DFT results

compound; case; theory; remark; smallest-magnitude principal value of the ⁶⁹Ga hyperfine tensor [MHz]; ⁶⁹Ga principal hyperfine coupling constant (second largest in magnitude) [MHz]; gallium-69 hyperfine parameter along the principal axis of strongest coupling [MHz]
wurtzite gallium nitride; Ni_Ga, charge 0, spin 3/2, about C3v symmetry, nucleus: Ga with 4 N at 1.95 Å, 5.18 Å from the atom with the most spin; HSE06; the isotropic part lacks core polarization; -1.55; -1.66; -1.66